compound, system, method, remark, result
amorphous HfO₂ surface with an OH density of 6.7 nm⁻², "(cyclopentadienyl)tris(dimethylamido)hafnium adsorbed, A = 1.19 nm² per cell", rev-vdW-DF2//r²SCAN+rVV10, not checked against measurements; includes a rearrangement of the surface; one patch of a glass that a learned potential made, ΔE_ads for the molecularly adsorbed state (negative = stable) -1.42 eV
wurtzite GaN co-doped with Zn (4.17% of cation sites) and Si (4.17% of cation sites), "zero pressure, one Ga₄₄Zn₂Si₂N₄₈ SQS", r²SCAN+rVV10, not checked against measurements, square of the thickness-mode electromechanical coupling factor kt 1.6 %
a-InGaZnO₄ (cooling rate 270 K/ps), "O atom (bonded to 1 In and 3 Ga at 1.88 to 2.46 Å), defect-free quenched configuration #4", r2SCAN, such values missed their lab check; a learned potential made the glass, oxygen-17 quadrupolar coupling C_Q 3.66 MHz; η (EFG) 0.13
amorphous 10:1:1 indium-gallium-zinc oxide, "O atom (bonded to 3 In and 1 Ga; 3.51 Å from the defect) at interstitial H (charge +1; as a hydroxyl; nearest metals In at 2.6 Å, In at 2.6 Å, In at 3.0 Å, In at 3.1 Å and In at 3.2 Å)", r2SCAN, such values missed their lab check; a learned potential made the glass; includes a lasting rearrangement of the glass, oxygen-17 quadrupolar coupling C_Q 3.56 MHz; η (EFG) 0.19
"t-ZrO₂ (100) slab in vacuum (P42/nmc, 8 cation layers)", "atomic oxygen chemisorbed as peroxide, 3 per side in each 37 Å² surface cell, axes of the 3.6 × 3.6 × 5.2 Å cell", r²SCAN+rVV10, not checked against measurements; it may have no barrier to the lower form; only metastable, "surface stress fxx (x along the 5.20 Å cell edge, tensile > 0) -0.63 N/m; τ⊥ (surface stress normal to the 5.20 Å cell edge, tension positive) 2.58 N/m; absolute value of the shear surface stress τxy with x parallel to the 5.20 Å lattice vector 0.88 N/m"
defect complex of Al_In and H near the interface of amorphous HfO₂ on amorphous In₂O₃, 3.0 angstroms inside the In₂O₃ (amorphous) from interface 1, HSE06, one site in one model; the glass itself may hold the carrier; this method missed its lab check, (+3/+1) charge transition level above the VBM of amorphous In₂O₃ 1.46 eV
BH3 adsorbed on amorphous SiO2 with 4.1 OH per nm², "coverage 0.69 per nm², reacted: split into BH2 (on O) and H (on Si), 1 B-H bond opened", HSE06-D3//r²SCAN+rVV10, "the same calculation in r2SCAN+rVV10 missed its lab check; one small patch, and a learned potential made the glass; counts from the monomer, though the vapour can be largely dimers; the surface is metastable, as it has a lower form; other products may be lower", "reaction energy for chemisorption from the gas, with reaction at the surface (negative = exothermic) -1.41 eV"
Hf(NEtMe)4 adsorbed on bare Mo(110), "coverage 0.65 per nm², intact", r²SCAN+rVV10, -, "shortest interfacial N-Mo bond, adsorbate N to substrate Mo 2.31 Å; largest Hf-N bond length change upon adsorption 0.145 Å; largest C-N bond length change upon adsorption 0.025 Å; largest C-H bond length change upon adsorption 0.024 Å"